Simulation summary

formula, symmetry, case, theory, remark, result
α-aluminum oxide, R-3c, "H-Hf pair (H(i)–Hf(Al)), total spin moment of 0 μB in the 0 charge state and 1 μB in the -1 charge state", DD-r²SCAN, -, acceptor level (0/−1) above E_v 8.60 eV; acceptor level (0/−1) below E_c 1.55 eV
InP (F-43m) at a substitutional Mn doping level of 6.1×10²⁰ cm⁻³ (In-site dopant fraction x = 3.12%), -, "supercell with periodic neutral dopants, lattice constants from r2SCAN+rVV10 for the undoped host, -43m site, no spin-orbit", LAK on r²SCAN geometries, the same calculation in HSE06 missed its lab check, doping-induced increase in optical bandgap 0.126 eV
"Cl-doped GaN (P63mc, 2.78% of N sites substituted, 1.2×10²¹ cm⁻³)", -, "periodically repeated neutral dopants, lattice constants fixed at the undoped r2SCAN values, no SOC", HSE06 on r²SCAN geometries, not checked against measurements, number of free electrons donated by each dopant atom 2; calculated undoped host band gap 3.199 eV
Mg diffusion along the coincidence interface of Cu(111) with N-terminated wurtzite AlN(000-1), -, "matched at 13:9 surface cells, rotated by 13.9°, AlN strained by -2.2% and -2.2%", r²SCAN, this method missed its lab check; an idealized interface; the cell's two interfaces act on each other across the thin layer, "relative energy of substitutional Mg, referenced to the most stable Mg state there 0.00 eV; energy of the Mg_Cu–V_Cu pair relative to the most stable Mg state there 0.43 eV; ΔE_int for Mg (interstitial or interstitialcy, relative to the most stable Mg state there) 0.01 eV"
adsorbed CH2CCHNH → adsorbed CH2CCHN + adsorbed H on θ-CuAl2(101) with Al/Cu termination, -, -, optB88-vdW//rev-vdW-DF2, the same calculation in rev-vdW-DF2 missed its lab check, barrier height from the adsorbed reactant to the transition state 1.93 eV
the gas-phase protolysis SiHCl3 + CH3SH → SiHCl2SCH3 + HCl, -, -, ωB97X-D3(BJ), -, entropy of reaction at 298 K and 1 bar -14.1 J/(mol K); zero-point vibrational energy contribution to the heat of reaction -3.9 kJ mol⁻¹
Ga interstitial in a-Cu50Zr50, -, "relaxed from the largest voids, site-averaged", r²SCAN, a learned potential made the glass, "net atomic charge of Ga from Bader analysis, saddle point of the easiest hop -1.08 e; atomic volume of Ga from Bader analysis, saddle point of the easiest hop 19.8 Å^3; Ga magmom at the transition state of the easiest hop 0 μ_B; d_NN(Ga) at the saddle point of the lowest-barrier hop 2.38 Å"
amorphous Ga-Zn oxide (Ga:Zn = 2:1), -, "Ga atom (bonded to 4 O; 3.94 Å from the defect) at interstitial H (charge +1; as a hydroxyl; nearest metals Ga at 2.3 Å, Zn at 2.4 Å, Ga at 2.5 Å, Ga at 2.5 Å and Zn at 2.6 Å)", r²SCAN, "not checked against measurements; a learned potential made the glass; without the cell's charged background, about 0.2 eV higher per unit of positive charge; with the core hole its sign may differ", initial-state contribution to the Ga 1s binding energy shift from the average over Ga atoms in the defect-free film 0.25 eV; initial-state gallium 1s core-electron binding energy minus that of the same atom without the defect 0.17 eV
"MgZnO2 (Pmc2₁) with 3.12% Nb on the Mg site, 6.6×10²⁰ Nb atoms/cm³", -, "ordered alloy, neutral dopants in a periodic supercell, undoped r2SCAN lattice parameters", r²SCAN, not checked against measurements, mean stress-free linear lattice strain 0.209 %; lattice strain along a if the cell were freed 0.424 %; fractional change in lattice parameter b upon cell relaxation 0.349 %; (c − c₀)/c₀ expected on cell optimisation -0.145 %; solute lattice expansion coefficient (linear strain per solute number density) 3.16 Å^3; calculated bandgap shift caused solely by the dopants' lattice strain -0.012 eV
amorphous La2Si2O7, -, "reaction Si-O + NH3 → Si-NH2 + H-O of one molecule with one Si-O bond, mean over 2 typical bonds", rev-vdW-DF2 on r²SCAN+rVV10 geometries, "barely checked against measurements; a learned potential made the glass; probably about 0.2 eV too low, to judge by coupled cluster on molecules; the search is unsure in glasses with a metal; at some sites the attacked bond doesn't fully break; a higher saddle may lie on the way; at some sites it includes a lasting rearrangement of the glass", energy of the activated complex relative to the free gas and the bare glass 2.16 eV
"PtSSe(S-Pt-Se)/PtS2 in AbC BcA stacking, PtSSe on top and its atoms listed from the bottom", -, "stacking listed bottom to top, anions in uppercase, layers strained to a common in-plane lattice constant", HSE06-D3(BJ) on r²SCAN+rVV10 geometries, "not checked against measurements; sensitive to the layer spacing, which this method didn't relax", E − E(AbC AbC) 80.82 meV per unit cell
the aqueous cleavage of the Si-Si bond of SiH(SiH3)F-SiH3 (a cluster model of silicon) by NH2O⁻, -, "3 further explicit waters, etchant at 1 mol/L, associative path", ωB97M-V/C-PCM//B3LYP-D4, this method missed its lab check, "Gibbs free energy barrier at 25 °C (largest rise from the reactants or any preceding minimum) 50.0 kJ mol⁻¹; log₁₀(k_TST/s⁻¹) per bond (25 °C, [etchant] = 1 M) 4.0"
low quartz (silicon dioxide), -, "Hf-C pair (Hf(Si)–C(Si)), charge +1, spin 1/2, about C1 symmetry, nucleus: Hf with 4 O at 1.89 to 2.04 Å, part of the defect, 2.94 Å from the atom with the most spin", r²SCAN on HSE06 geometries, the isotropic part lacks core polarization, Hf-177 isotropic HFCC -0.93 MHz; axial part (A∥ − A_iso)/2 of the ¹⁷⁷Hf hyperfine tensor -0.16 MHz
[Fe(C6H4O2)(H2O)4] = [Fe(C6H4O2)(OH)(H2O)2]⁻ + H2O + H⁺ in water, -, "ligand, in any protonation state: catecholate", ωB97M-V/SMD//B3LYP-D4 with 12 explicit outer waters, this method missed its lab check; the method's mean absolute error on like measurements is 1.6 log units, acid ionization constant (pK_a) at 25 °C 11.2; standard Gibbs free energy of reaction at 25 °C 63.9 kJ mol⁻¹
zinc-blende InP, F-43m, "In on P's site, charge -2, atom: P with 4 In at 2.52 to 2.59 Å, 4.3 Å from the defect", PBEsol ΔSCF on r²SCAN geometries, "such values missed their lab check, which had only other elements; one k-point can split like atoms by about 0.3 eV", "E_B(P 2p) − E_B(P 2p, perfect crystal) -0.54 eV"
"amorphous multicomponent oxide with In, Ga and Zn cations in a mole ratio of 2:1:3", -, "Zn atom (bonded to 4 O; 3.48 Å from the defect) at an O vacancy (charge +2; the missing O was bonded to 3 In and 1 Zn; nearest metals In at 2.3 Å, In at 2.3 Å, In at 2.4 Å, Zn at 2.8 Å and Zn at 3.3 Å)", LAK on r²SCAN geometries, such values missed their lab check; a learned potential made the glass, ⁶⁷Zn quadrupole coupling constant (C_Q) 11.4 MHz
4H-SiC, P63mc, "Al on Si's site next to a vacancy of Si, on the hexagonal site of Si and the quasi-cubic site of Si, net spin 1 μB at charge 0 and 2 μB at charge -1, in a metastable form at charge 0", DD-r²SCAN, the same atoms are lower as another defect; may be a broken-symmetry spin state; the spin is unsure; the pair isn't bound at some charges; such values missed their lab check, "photon energy of vertical emission on electron capture at charge 0, if radiative 2.55 eV; vertical absorption energy for exciting an electron from the defect at charge -1 to the conduction band 3.13 eV; vertical photoluminescence energy for hole capture at charge -1 0.37 eV; vertical photoionization energy for hole emission from charge state 0 0.95 eV"
amorphous In-Ga oxide (In:Ga = 2:1), -, "O atom (bonded to 2 In and 2 Ga; 2.86 Å from the defect) at an O vacancy (charge 0; the missing O was bonded to 2 In and 1 Ga; nearest metals Ga at 1.6 Å, In at 2.0 Å, In at 2.6 Å, In at 3.1 Å and In at 3.4 Å)", r²SCAN, not checked against measurements; a learned potential made the glass; with the core hole its sign may differ, initial-state contribution to the O 1s binding energy shift from the average over O atoms in the defect-free film 0.01 eV; initial-state oxygen 1s core-electron binding energy minus that of the same atom without the defect 0.04 eV
H2 adsorbate on the clean (110) face of rutile-structured TiO2, -, molecularly adsorbed at 0.87 per nm², HSE06-D3//r²SCAN+rVV10, depends on the slab's thickness, "energy of adsorption, negative when adsorption is favorable -0.21 eV"
"bare tetragonal SrTiO3(001), TiO2-ended", -, "ordered monolayer of the sulfonic acid C4H10O3S (R-SO3H → RSO3* + H*, R = butyl, H* on a surface anion), coverage 4.95 molecules nm⁻², 3 per surface cell", rev-vdW-DF2, -, "number of gauche torsions along the tails, N_g 0 per cell; average number of bonds to the surface 1.33 per molecule; average O–Ti bond length (molecule–surface) 2.00 Å"
surface step SiICH3* → CH3* + SiI* on molybdenum/silicon-terminated tetragonal MoSi2(110), -, -, harmonic transition-state theory on rev-vdW-DF2, this method missed its lab check on barriers, "log10 of the forward rate constant in s⁻¹ at 200 °C -4.9; log10 of the forward rate constant in s⁻¹ at 300 °C -1.8; log10 of the forward rate constant in s⁻¹ at 400 °C 0.4; log10 of the reverse rate constant in s⁻¹ at 300 °C, per site at unit coverages 1.7"
cod(ads) + O(ads) → cyclo[CCH2CH2CHCHCH2CH2CH](ads) + OH(ads) on Ir(100), -, "cod: 1,5-cyclooctadiene", optB88-vdW//rev-vdW-DF2, not checked against measurements, energy of reaction with all species adsorbed separately -0.14 eV
alpha-gallium(III) oxide, -, "W substituting for Ga (W(Ga)), q = +3", GGA-PBEsol, -, W–O interatomic distance (3 closest O neighbours) 1.85 Å; W–O bond-stretching stiffness for each of the 3 O atoms closest to W 20.6 eV/Å²; interatomic distance r between W and its 4th–6th closest O atoms 2.02 Å; radial spring constant between tungsten and the 4th to 6th closest oxygen atoms 6.1 eV/Å²
(0001)-oriented wurtzite-type Zn0.67Mg0.33O between Zr(0001) electrodes at zero bias, -, "8 cation planes thick, ordered alloy with zigzag chains of the minority cation, hcp Zr strained to the film, single domain, planes numbered from the interface P points away from", r²SCAN+rVV10, not checked against measurements; an interface reacted, average atoms-in-molecules (AIM) charge per cation in cation layer 7 1.01 e; average atoms-in-molecules (AIM) charge per cation in cation layer 8 -0.11 e